DFT results

We ran PBEsol on CuNi8 in I4/mmm and found that its lowest optical phonon at the zone centre (negative if imaginary) is 180.2 cm⁻¹.
We ran SG4 on FeWV2 in Fm-3m and found that its lowest optical phonon at the zone centre (negative if imaginary) is 235.0 cm⁻¹.
We ran PBEsol on Fe2BaSi2 in I4/mmm and found that its lowest optical phonon at the zone centre (negative if imaginary) is 117.6 cm⁻¹.
When ScMg4Se5 in I4/mmm is calculated with PET-OMat-S (machine-learned potential), the lowest optical phonon at the zone centre (negative if imaginary) is 58.32 cm⁻¹.
When NiAuSnBi in P3m1 is calculated with PBEsol, the lowest optical phonon at the zone centre (negative if imaginary) is 76.95 cm⁻¹.
We ran PBEsol on IrV8 in I4/mmm and found that its lowest optical phonon at the zone centre (negative if imaginary) is 132.2 cm⁻¹.
When Al4Cu2Co in Cm is calculated with MACE-MPA-0 (machine-learned potential), the lowest optical phonon at the zone centre (negative if imaginary) is 89.36 cm⁻¹.
We ran PET-MAD-S 1.6 (machine-learned potential) on InCuPd4 in C2/m and found that its lowest optical phonon at the zone centre (negative if imaginary) is 90.75 cm⁻¹.
When Zr4AuGa in P4/mcc is calculated with PET-OMat-S (machine-learned potential), the lowest optical phonon at the zone centre (negative if imaginary) is 56.65 cm⁻¹.
We ran PET-OMAD-S (machine-learned potential) on Al2CuAu7 in I4/mmm (remark: doubtful: it relaxed to a cell whose proportions differ from the given one's by over 8%) and found that its lowest optical phonon at the zone centre (negative if imaginary) is 43.95 cm⁻¹.
When HfGeN2O in Cc is calculated with MACE-MPA-0 (machine-learned potential), the lowest optical phonon at the zone centre (negative if imaginary) is 77.22 cm⁻¹.
We ran PET-MAD-S 1.6+D3(BJ) (machine-learned potential) on Al2Ba3Ge4 in C2/m and found that its lowest optical phonon at the zone centre (negative if imaginary) is 50.30 cm⁻¹.
We ran SevenNet-l3i5+D3(BJ) (machine-learned potential) on InSbS3 in C2/m and found that its lowest optical phonon at the zone centre (negative if imaginary) is 23.50 cm⁻¹.
We ran PET-MAD-S 1.6 (machine-learned potential) on Al2In3P5 in C2/m and found that its lowest optical phonon at the zone centre (negative if imaginary) is 75.24 cm⁻¹.
We ran PET-OMat-S (machine-learned potential) on Ir2Mg4GeSi in P-6m2 and found that its lowest optical phonon at the zone centre (negative if imaginary) is 78.96 cm⁻¹.
We ran PBEsol on Ga2Ir in P-62m and found that its lowest optical phonon at the zone centre (negative if imaginary) is 94.77 cm⁻¹.